Compound  Space group  System  Theory  Result
hexagonal Pd3In  P63/mmc  (10-10) surface, film 9.8 angstroms in thickness  PBEsol  work function 4.75 eV
monoclinic V5GaGe2  C2/c  neutral vanadium monovacancy (6-fold site), 32-atom host supercell  r²SCAN  density of states within about 0.4 eV of the Fermi level 0.795 states/eV per atom